DFT results

a (111) superlattice of perovskite SrTiO3 and CaTiO3 (3 and 1 cation planes in turn, stress-free) was studied in DFT (LDA) (remark: not checked against measurements), where its excess energy over a mechanical mixture of 0.75 perovskite SrTiO3 and 0.25 perovskite CaTiO3 equals 52.5 meV per formula unit.